1. Ir$_{4}$ZrHf$_{2}$Mg (R$\bar{3}$m): r2SCAN zz component of the Mg electric-field-gradient tensor in its principal axis system 0.19 ×10²¹ V/m², η of the EFG at Mg 0.00, Mg NQCC (absolute value) 0.917 MHz, highest NQR transition frequency for Mg 0.275 MHz, zz component of the Hf electric-field-gradient tensor in its principal axis system 0.89 ×10²¹ V/m², η of the EFG at Hf 0.00